Computed values

compound & space group & system & method & shortest interatomic distance from B in the bulk crystal (charge state 0) [Å] & Lowdin charge of B, bulk defect in charge state 0 [e] & bulk defect relaxation volume (q = 0) [Å3] \\
\hline
hexagonal GaN & P6$_{3}$mc, no. 186 & substitutional B on the Ga site at a mixed-type threading dislocation with b = a + c, Burgers vector 1/3⟨11-23⟩, line along [0001], glide plane (1-100), lowest core structure found, one defect per 10.4 Å of line & r²SCAN & 1.66 & 0.41 & -13.2 \\